DFT results

formula & symmetry & system & method & result & lab value \\
\hline
lithium iodate & No. 173 & - & HSE06 & computed band gap 5.2 eV & band gap = 4.0 eV (298 K) \\
ScMoSi & P-62m & - & PBEsol & magnetic moment 0.0 μB/atom & - \\
Ba2Ag2Se3 & C2/m & wavelength: 850, thickness: 1500, diameter: 30, bias: 3, gap: HSE06, bands: hse06 & HSE06, with r2SCAN's spin-orbit correction & computed absorber energy bandgap (E$_{g}$) in the photodiode 1.79 eV & - \\
AlLa$_{4}$LiO$_{8}$ & No. 65 & - & HSE06 & computed minimum direct band gap 3.94 eV; calculated density 6.63 g/cc; decomposition energy ΔE$_{d}$ (compound minus competing phases) 32 meV atom⁻¹ & - \\